Simulation summary

compound  theory  valence offset (film less substrate) [eV]  conduction offset (film less substrate) [eV]
AlGaAs₂(100) [zincblende (110)] covered by SiGe(110)  r²SCAN+rVV10 with HSE06 band edges  0.627  -0.115